First-principles data

When an O atom (bonded to 3 In and 1 Ga; 3.41 Å from the defect) at an O vacancy holding two H (charge +2; as one H on metal and a hydroxyl; the missing O was bonded to 1 In, 1 Ga and 1 Zn; nearest metals Zn at 1.9 Å, Ga at 1.9 Å, In at 2.3 Å, Ga at 3.3 Å and In at 3.7 Å) in amorphous In-Ga-Zn oxide (In:Ga:Zn = 3:2:1) is calculated with HSE06 on r²SCAN geometries (remark: such values missed their lab check; a learned potential made the glass), the ¹⁷O quadrupolar coupling constant C_Q is 2.84 MHz.

We ran r2SCAN on an O atom (bonded to 3 In; 3.27 Å from the defect) at interstitial H (charge -1; as H on metal; nearest metals Ga at 1.6 Å, In at 2.1 Å, In at 2.6 Å, In at 3.2 Å and In at 3.5 Å) in amorphous In-Ga oxide (In:Ga = 2:1) (remark: not checked against measurements; a learned potential made the glass; usually not the lowest form at this charge; without the cell's charged background, about 0.2 eV higher per unit of positive charge; with the core hole its sign may differ) and found that its O 1s binding energy shift in the initial-state approximation, relative to the O mean in the pristine film is -0.07 eV and its initial-state chemical shift of the O 1s XPS binding energy from the same atom's defect-free value is 0.03 eV.

We ran ωB97X-D3(BJ) on the transition state of the gas-phase ligand exchange Ir(Me-amd)(CO)2 + SiH3N(CH3)2 → Ir(N(CH3)2)(CO)2 + SiH3N(C(CH3)(NCH3))(CH3) (singlet path, step 2 of 2; Me-amd: N,N'-dimethylacetamidinate) and found that its distance between the Ir and N atoms whose bond is broken in the reaction is 2.23 angstrom, its Ir-N Mayer bond order (bond broken by the reaction) is 0.28, its distance between the Si and N atoms whose bond is broken in the reaction is 2.99 angstrom, its Si-N Mayer bond order (bond broken by the reaction) is 0.04, its d(Ir–N) for the bond formed by the reaction is 2.04 angstrom and its Mayer bond order (MBO) of the Ir–N bond created during the reaction is 0.57.

When rhodium substituting for germanium in ordered GeSe₀.₇₅S₀.₂₅ (P-1) (chemically ordered alloy, 2i lattice site, coordination shell of 1 S and 2 Se with mean radius 2.53 Å) is calculated with DD-RSH-CAM (remark: less sure for a partly filled d or f shell; a charge may not be stable), the trap level Et − Ev (2-/3-) is 1.33 eV and the trap depth Ec − Et (2-/3-) is 0.08 eV.

When Ni on La's site in hexagonal La2O3 (P-3m1) (net spin 3 μB at charge 0 and 2 μB at charge -1) is calculated with HISS + one-dimensional multiphonon theory with HSE06 coupling (remark: the carrier changes its orbital on the way; the host also self-traps holes; from an extrapolated curve; other routes probably dominate; depends on where the coupling is taken; such values missed their lab check badly, and real capture can be far faster), the σp (direct multiphonon, 300 K, q = -1) is 1.2e-15 cm².

We ran LDA on polar orthorhombic Hf₀.₅Zr₀.₅O₂ (No. 29) with 3.12% of the anions replaced by N and 1.56% of the O sites vacant to balance charge ((111) film, +2% biaxial strain, Hf₁₆Zr₁₆O₆₁N₂ SQS cell, homogeneous polarization switching via the tetragonal phase) (remark: the same calculation in r2SCAN+rVV10 missed its lab check; real films switch at far lower fields) and found that its intrinsic Ec from the steepest slope of the path (forward) is 10.9 MV/cm and its intrinsic switching field from the maximum slope of the energy path, backward is 6.7 MV/cm.

We ran ωB97M-V/SMD//B3LYP-D4 with no outer waters on [Bi(C₂H₃O₂)(OH)(H₂O)₄]⁺(aq) (pentagonal pyramidal, singlet, ligand bound by 1 carboxyl O; ligand, in any protonation state: acetate) and found that its WBI of the Bi–O bond to the ligand's carboxyl group is 0.35, its Wiberg index for the bismuth–hydroxide bond is 0.72, its minimum bismuth–water Wiberg bond index is 0.18 and its highest WBI among the Bi–H2O bonds is 0.29.

We ran transition-state theory on rev-vdW-DF2//r²SCAN+rVV10 on the etch step (*Ge)(*GeH)2GeH + HBr(g) → (*GeH)2GeHBr + *GeH (HBr breaking the Ge-Ge back bond) on Ge(110):H (1 H per top Ge) (periodic slab with a lateral area of 1.36 nm²) (remark: r2SCAN+rVV10 missed its lab check on barriers) and found that its log10 of the forward rate per vacant site (s⁻¹) from the gas at a reactant partial pressure of 1 Torr and 25 °C is -23.9, its log10 of the forward rate per vacant site (s⁻¹) from the gas at a reactant partial pressure of 1 Torr and 250 °C is -12.3, its log10 of the forward rate per vacant site (s⁻¹) from the gas at a reactant partial pressure of 1 Torr and 600 °C is -5.9, its log base 10 of the per-second reaction rate constant of the adsorbed species at 25 °C is -17.2 and its log base 10 of the per-second reaction rate constant of the adsorbed species at 250 °C is -4.5.